First-principles data

Q: What does DFT-r2SCAN give for Se substituting for C (next to 6 Cr) in TaCrGaC (P-3m1) (1 in 8)?
A: The lattice constant a is 3.074 Å, the lattice constant c is 12.85 Å, the mean distance from the doped site to its 6 nearest neighbours is 2.311 Å and the change in volume per atom is 4.224 %.

Q: What does PET-OMat-S (machine-learned potential) give for ScVAu₄ (P4/mmm, no. 123)?
A: The formation energy is -0.42 eV per atom.

Q: What does WC give for a neutral vacancy on the Ti sublattice (site 2 of 3) in Ti₅TaN₆ (C2/m, no. 12) (36-atom cell, μ_i = μ_i(pure element)) (remark: doubtful: it includes the strain energy of another functional's geometry)?
A: The formation energy is 3.24 eV.

Task: estimate the DFT-PBEsol result for Pd₃Pt₂Ag₃ (Amm2, no. 38).
Answer: calculated band gap 0.00 eV

Task: estimate the OFR2 result for a neutral Si antisite on the Sn site in SnSi₅ (Cmc2₁, no. 36) (silicon-rich, 36 atoms/cell) (remark: doubtful: it includes the strain energy of another functional's geometry).
Answer: formation energy 0.78 eV

Q: What does TM give for PdIn₂ (Fm3̄m, no. 225)?
A: The density of states within about 0.2 eV of the Fermi level is 0.379 states/eV per atom and the mean Fermi velocity is 11.69 10⁵ m/s.

Q: What does mBEEF give for Sb on the S site in AgCNS (Pnnm, no. 58) (1-in-16 replacement)?
A: The net spin moment of the cell is 1 μB and the largest spin moment on one atom is 0.220 μB.

Task: estimate the DFT-PBEsol result for the (100) surface of UFe2CSi (Cmcm) (3.7 Å film).
Answer: net magnetic moment 0.00 μB per atom